Computed values

We ran r²SCAN on Cl4 Na2 Np1 O2 in C2/m, No. 12 and found that its magnitude of the spin contribution to the neptunium magnetic moment in the presence of SOC is 0.73 μB and its net spin moment with SOC is 0.92 μB per formula unit.

We ran r2SCAN+U on MnTaO4 in C2/m and found that its bulk modulus B<sub>0</sub> is 175 GPa.

We ran r2SCAN+rVV10 on C<sub>7</sub>H<sub>13</sub>NO<sub>2</sub> in P-1, No. 2 and found that its G-modulus is 9.1 GPa, its E-modulus is 22.5 GPa, its Poisson ratio (ν) is 0.23, its crystallographic density D<sub>x</sub> is 1.39 g cm⁻³, its B is 10.7 GPa and its A<sub>U</sub> is 2.7.

We ran r²SCAN on Fe6 La1 Sn6 in P6/mmm, No. 191 and found that its magnitude of the spin contribution to the iron magnetic moment in the presence of SOC is 2.85 μB.